Computed values

transition-state theory on r2SCAN+rVV10 with PBEsol's prefactor gives an isolated Rh adatom at an Ru-alloyed A-type step edge on Rh(111) (Ru in alternate edge sites) (remark: this method missed its lab check on barriers; the program warned about an electronic state; the slab's magnetism may be an artefact; the added element's arrangement is assumed) a Γ_edge per path for hops along the step foot at 25 °C of 0.049 s⁻¹, a Γ_edge per path for hops along the step foot at 100 °C of 31 s⁻¹, a Γ_edge per path for hops along the step foot at 250 °C of 50000 s⁻¹ and a Γ_edge per path for hops along the step foot at 400 °C of 3e+06 s⁻¹.
transition-state theory on r2SCAN+rVV10 predicts that a single Al adatom at a close-packed step of Mo(110) (remark: this method missed its lab check on barriers; the slab's magnetism may be an artefact) has a Γ_edge per path for hops along the step foot at 25 °C of 14000 s⁻¹, a Γ_edge per path for hops along the step foot at 100 °C of 730000 s⁻¹, a Γ_edge per path for hops along the step foot at 250 °C of 6.4e+07 s⁻¹ and a Γ_edge per path for hops along the step foot at 400 °C of 7.8e+08 s⁻¹.
transition-state theory on RPBE with r2SCAN+rVV10's prefactor gives an isolated Al atom adsorbed at the B-type ledge of Cu(111) (triangular microfacet geometry) (remark: the same calculation in r2SCAN+rVV10 missed its lab check on barriers; the adatom is metastable, as it's lower once it enters or rearranges the surface) a Γ_edge per path for hops along the step foot at 25 °C of 9.2e+07 s⁻¹, a Γ_edge per path for hops along the step foot at 100 °C of 7.7e+08 s⁻¹, a Γ_edge per path for hops along the step foot at 250 °C of 8.8e+09 s⁻¹ and a Γ_edge per path for hops along the step foot at 400 °C of 3.4e+10 s⁻¹.
transition-state theory on PBEsol predicts that a single Ir adatom at an A step (with a square microfacet), with Co in every second site of its edge, of Ir(111) (remark: the same calculation in r2SCAN+rVV10 missed its lab check on barriers; the adatom is metastable, as it's lower once it enters or rearranges the surface; the added element's arrangement is assumed) has a Γ_edge per path for hops along the step foot at 25 °C of 8e-13 s⁻¹, a Γ_edge per path for hops along the step foot at 100 °C of 7.6e-08 s⁻¹, a Γ_edge per path for hops along the step foot at 250 °C of 0.036 s⁻¹ and a Γ_edge per path for hops along the step foot at 400 °C of 51 s⁻¹.